Formula, Space group, Method, Result
LaAg₂Zn₃, P6/mmm, r²SCAN, volumetric mass density 7.95 g/cm^3; energy relative to the most stable decomposition products -2 meV atom⁻¹; atomization energy per atom 2.64 eV atom⁻¹; density of states at the Fermi level 0.49 per eV per atom
Li₆Ag₂Sn, R-3m, PBEsol, volumetric mass density 4.30 g/cm^3; energy relative to the most stable decomposition products 29 meV atom⁻¹; density of states at the Fermi level 0.40 per eV per atom
ZrRuH₃, Pm-3m, r2SCAN+rVV10, volumetric mass density 7.45 g/cm^3; energy relative to the most stable decomposition products 222 meV atom⁻¹; atomization energy per atom 4.18 eV atom⁻¹; density of states at the Fermi level 0.70 per eV per atom
Bi24ZrSb7Se48, P1, r2SCAN+rVV10, volumetric mass density 7.00 g/cm^3; energy relative to the most stable decomposition products 42 meV atom⁻¹; atomization energy per atom 3.11 eV atom⁻¹; density of states at the Fermi level 0.11 per eV per atom
MnSb3C8N8H20F24, P1, r2SCAN+rVV10, volumetric mass density 2.76 g/cm^3; energy relative to the most stable decomposition products 200 meV atom⁻¹; atomization energy per atom 4.05 eV atom⁻¹
Pa15WN16, Im-3m, r²SCAN, volumetric mass density 13.64 g/cm^3; energy relative to the most stable decomposition products 100 meV atom⁻¹; atomization energy per atom 7.24 eV atom⁻¹; density of states at the Fermi level 0.43 per eV per atom
LiRhCu2, Cmmm, r²SCAN, volumetric mass density 8.01 g/cm^3; energy relative to the most stable decomposition products 17 meV atom⁻¹; atomization energy per atom 3.78 eV atom⁻¹; density of states at the Fermi level 0.60 per eV per atom
FeIn₃₆Te₁₈Se₁₇, P3m1, r2SCAN+rVV10, volumetric mass density 5.69 g/cm^3; energy relative to the most stable decomposition products 55 meV atom⁻¹; atomization energy per atom 3.13 eV atom⁻¹; density of states at the Fermi level 0.00 per eV per atom
Ba₂SnTe₃, Pnma, r2SCAN+rVV10, volumetric mass density 4.83 g/cm^3; energy relative to the most stable decomposition products 197 meV atom⁻¹; atomization energy per atom 3.88 eV atom⁻¹
K3Tl(TeO3)2, P-3, r2SCAN+rVV10, volumetric mass density 4.71 g/cm^3; energy relative to the most stable decomposition products 23 meV atom⁻¹; atomization energy per atom 3.75 eV atom⁻¹
CsPt, P6₃/mmc, r²SCAN, volumetric mass density 7.40 g/cm^3; energy relative to the most stable decomposition products 127 meV atom⁻¹; atomization energy per atom 3.27 eV atom⁻¹; density of states at the Fermi level 0.48 per eV per atom
brownmillerite Sr₂In₂O₅, -, r²SCAN, volumetric mass density 5.73 g/cm^3; energy relative to the most stable decomposition products 46 meV atom⁻¹; atomization energy per atom 4.87 eV atom⁻¹